Simulation summary

crystal & space group & case & theory & remark & work function φ [eV] & lab value \\
\hline
GeNi2Y & - & (10-10) slab, around 10 Å in thickness, indices relative to the ordered structure's axes, outermost Ni exchanged for Co & HSE & doubtful & 3.08 & - \\
(110)-oriented GePt5 surface & C2/m & 13.4 Å thick layer & GGA-PBEsol & - & 5.46 & - \\
(001)-oriented Cu8Sn surface & I4/mmm & 7.4 Å thick layer & r²SCAN+D3(BJ) & doubtful: the k-mesh, or the interpolation on it, may be too coarse & 4.55 & - \\
hcp Sn & P63/mmc & (0001) surface, 10.6 Å film & HSE & - & 4.17 & Sn (I41/amd): work function 4.4 eV (W0 in W = W0 + alpha T, extrapolated to 0 K, thermionic emission) \\
Ir2CoZn & - & (110) film, about 8 Å thick, with Ru for the outermost Co & r²SCAN & doubtful & 5.09 & - \\
OZr3 & - & (11-20) slab, thickness: approx. 11 Å & rev-vdW-DF2 & - & 3.55 & - \\
(11-20)-oriented Co3Fe2Ni2 surface & R3m & 6.2 Å thick layer & GGA-PBEsol & - & 4.47 & - \\
PdIn & - & (001) film, about 10 Å thick & GGA-PBEsol & - & 4.40 & - \\
VMo6 & R-3m & (10-11) surface, 3.7 Å film & r²SCAN+rVV10 & - & 4.09 & - \\
V5Cr4Zn & P4/mmm & (110) surface, 8.2 Å film & r²SCAN & - & 4.87 & - \\
(100)-oriented Ni2Pd13 surface & P-1 & 9.3 Å thick layer & v2-sregTM & - & 4.90 & - \\
(101)-oriented Co2RhSc3 surface & P4/mmm & 11.8 Å thick layer & r²SCAN & - & 3.42 & - \\
(100)-oriented Cu7Ni3 surface & C2/m & 12.4 Å thick layer & HSE & - & 4.22 & - \\
(110)-oriented NbSi4Ti surface & F222 & 4.1 Å thick layer & r²SCAN & - & 4.10 & - \\
Pd5SnTe2 & I4/mmm & isolated sheet, 1-layer & HSE06+D3(BJ) & doubtful & 4.56 & - \\
(010)-oriented CuInY4 surface & P21/m & 10.4 Å thick layer & GGA-PBEsol & - & 2.72 & - \\
(100)-oriented Au4Ti surface & I4/m & 12.9 Å thick layer & HSE & - & 5.02 & - \\
(110)-oriented Co2Ni surface & I4/mmm & 6.9 Å thick layer & GGA-PBEsol & - & 4.85 & - \\
(11-20)-oriented CCrNW surface & P3m1 & 7.0 Å thick layer & optB86b-vdW & - & 4.86 & - \\
(101)-oriented Ni8Sb surface & I4/mmm & 12.9 Å thick layer & r²SCAN & doubtful & 4.48 & - \\
CdHgTe2 & - & substitutional Cu impurity at the Hg site in a sheet, substitution level 1/8 & AM05 & doubtful & 4.80 & - \\
Se8Ti3Zr & - & neutral antisite Zr on the Ti sublattice in a sheet, 36 atoms/cell & GGA-PBEsol & - & 5.33 & - \\
BPd6Zn2 & - & (111) slab, around 9 Å in thickness, indices relative to the ordered structure's axes, outermost Pd exchanged for Pt & GGA-PBEsol & - & 5.49 & - \\
(10-10)-oriented CuIn6Sb2 surface & P-62m & 13.6 Å thick layer & LDA & - & 4.17 & - \\
(110)-oriented Ru5Sc4Zr surface & P4/mmm & 9.0 Å thick layer & GGA-PBEsol & - & 4.12 & - \\
(101)-oriented IrNi5Zn4 surface & P4/mmm & 10.4 Å thick layer & HSE & - & 4.20 & - \\
Au2Cu2PdZn2 & - & (001) slab, thickness ≈ 12 Å, indices referred to the ordered cell & GGA-PBEsol & - & 4.68 & - \\
(100)-oriented CuGaIrZn surface & I-4m2 & 5.7 Å thick layer & HSE & - & 4.49 & - \\
Hf2Ti2BiSb & I4mm & (100) surface, 7.9 Å film & vdW-DF3-opt1 & - & 4.15 & - \\
Hf2N & Pnnm & (001) surface, 9.6 Å film & BEEF-vdW & - & 3.55 & - \\
(100)-oriented La2SbTe3 surface & P4/nmm & 4.4 Å thick layer & r²SCAN & - & 5.32 & - \\
Si2C & P2/m & (110) surface, 7.7 Å film & BLYP & - & 3.95 & - \\